Calculated properties

Within PBE+D4, the (10-10) surface of trigonal Al5InSb6 [P31m, trigonal] (13.1 Å film) (remark: doubtful: it includes the strain energy of another functional's geometry) is found to have a surface energy of 0.67 J m⁻². The (001) surface of tetragonal LaNiBN [P4/nmm, tetragonal] (14.9 Å film) was studied in PBE, where its surface energy equals 0.82 J m⁻². The (11-20) surface of hexagonal CdTe (11.7 Å film) was studied in PBE+D3(BJ) (remark: doubtful: it includes the strain energy of another functional's geometry), where its surface energy equals 0.40 J m⁻². The (10-10) surface of rhombohedral ordered Zr0.5Ti0.5N [R-3m, rhombohedral] (5.4 Å film) was studied in PET-OMat-S (machine-learned potential), where its surface energy equals 2.43 J m⁻². Within SCAN, the (001) surface of rock-salt SnTe (15.7 Å film) (remark: doubtful: it includes the strain energy of another functional's geometry) is found to have a surface energy of 0.21 J m⁻². The (100) surface of orthorhombic PtSi [Pnma] (5.6 Å film) was studied in PBEsol, where its surface energy equals 1.73 J m⁻². The (11-20) surface of trigonal Mg2Sb3 [P-3m1, trigonal] (4.8 Å film) was studied in PBE+D3(BJ) (remark: doubtful: it includes the strain energy of another functional's geometry), where its surface energy equals 0.66 J m⁻². Within rev-vdW-DF2, the (0001) surface of TaGe2 [P6222] (6.7 Å film) (remark: doubtful: it includes the strain energy of another functional's geometry) is found to have a surface energy of 2.02 J m⁻². The (110) surface of GeSiO4 [C2221] (10.0 Å film) was studied in LDA (remark: doubtful: it includes the strain energy of another functional's geometry), where its surface energy equals 0.97 J m⁻². In the lab, ZrO2 (monoclinic, P21/c) shows a mean surface energy of 2.9 J/m² (surface enthalpy, hydrated surface, averaged over facets, calorimetry on nanoparticles). The (100) surface of rutile-type ZrO2 [P42/mnm] (9.7 Å film) was studied in MS2 (remark: doubtful: it includes the strain energy of another functional's geometry), where its surface energy equals 1.22 J m⁻². Within PBE, the (010) surface of Nb2AsP [Imm2] (5.1 Å film) (remark: doubtful: it includes the strain energy of another functional's geometry) is found to have a surface energy of 2.54 J m⁻². The (100) surface of monoclinic TiTaAl4 [P2/m, monoclinic] (18.1 Å film) was studied in PBE (remark: doubtful: it includes the strain energy of another functional's geometry), where its surface energy equals 1.69 J m⁻². Within PET-OMat-S (machine-learned potential), the (11-20) surface of rhombohedral NiAl6 [R-3m, rhombohedral] (7.1 Å film) is found to have a surface energy of 1.07 J m⁻². The (10-10) surface of trigonal Ga5AlN6 [P31m, trigonal] (14.4 Å film) was studied in PBEsol+D3 (remark: doubtful: it includes the strain energy of another functional's geometry), where its surface energy equals 2.15 J m⁻². Within WC, the (11-20) surface of rhombohedral ordered Ga0.6Al0.4P [R3m, rhombohedral] (3.9 Å film) (remark: doubtful: it includes the strain energy of another functional's geometry) is found to have a surface energy of 0.77 J m⁻². The (100) surface of monoclinic Cr3Fe2 [C2/m, monoclinic] (5.7 Å film) was studied in PET-OMat-S (machine-learned potential), where its surface energy equals 3.05 J m⁻². The (110) surface of YbH2 [Pnma] (5.9 Å film) was studied in r2SCAN (remark: doubtful: it includes the strain energy of another functional's geometry), where its surface energy equals 0.99 J m⁻². The (11-20) surface of Hg2Mg3S4Se [R3m] (4.1 Å film) was studied in PBEsol, where its surface energy equals 0.36 J m⁻². The (010) surface of monoclinic WGeSi [Cm, monoclinic] (6.9 Å film) was studied in MACE-MPA-0 (machine-learned potential), where its surface energy equals 1.54 J m⁻². Within PET-MAD-S 1.6 (machine-learned potential), the (010) surface of monoclinic ordered InP0.6As0.4 [Cm, monoclinic] (6.4 Å film) is found to have a surface energy of 0.71 J m⁻². The (100) surface of orthorhombic TiNbB2 [Pmn21, orthorhombic] (4.6 Å film) was studied in PBE, where its surface energy equals 3.26 J m⁻². In experiments on NaCl (Fm-3m), the surface energy is 0.3 J/m² (single crystal). Within MACE-MPA-0 (machine-learned potential), the (110) surface of B1 NaCl (9.9 Å film) is found to have a surface energy of 0.36 J m⁻². The (010) surface of monoclinic ordered Ga0.75Al0.25N [Cm, monoclinic] (4.8 Å film) was studied in SevenNet-l3i5+D3(BJ) (machine-learned potential), where its surface energy equals 2.19 J m⁻². The (11-20) surface of trigonal GaAlNAs [P3m1, trigonal] (7.0 Å film) was studied in PET-OMat-S (machine-learned potential), where its surface energy equals -0.02 J m⁻². Within PW91, the (11-20) surface of trigonal Hg3SeTe2 [P3m1, trigonal] (9.0 Å film) (remark: doubtful: it includes the strain energy of another functional's geometry) is found to have a surface energy of 0.08 J m⁻². Within PET-OMAD-S (machine-learned potential), the (100) surface of tetragonal Al3NAs2 [I-4m2, tetragonal] (3.8 Å film) is found to have a surface energy of 0.66 J m⁻². Within MEAM (force field), the (001) surface of monoclinic Fe2Co3 [C2/m, monoclinic] (7.9 Å film) is found to have a surface energy of 2.51 J m⁻². The (001) surface of cubic ordered InP0.5As0.5 [P213, cubic] (7.4 Å film) was studied in PET-OMat-S (machine-learned potential) (remark: doubtful: the cells may differ in a second way, such as a distortion that only some of them made, so their differences needn't come from the stated change), where its surface energy equals 0.20 J m⁻². Within MACE-MPA-0 (machine-learned potential), the (11-20) surface of rhombohedral TaNbCN [R3m, rhombohedral] (9.4 Å film) is found to have a surface energy of 2.19 J m⁻². Within CHGNet 0.3.0 (machine-learned potential), the (010) surface of monoclinic ZnTiMoO6 [Cm, monoclinic] (5.5 Å film) is found to have a surface energy of 0.38 J m⁻². The (11-20) surface of 15R-ZnS (3.8 Å film) was studied in PBE+D3(BJ) (remark: doubtful: it includes the strain energy of another functional's geometry), where its surface energy equals 0.65 J m⁻². The (110) surface of Zr2CN [P4/mmm] (13.8 Å film) was studied in r2SCAN+SOC (remark: doubtful: it includes the strain energy of another functional's geometry), where its surface energy equals 1.57 J m⁻².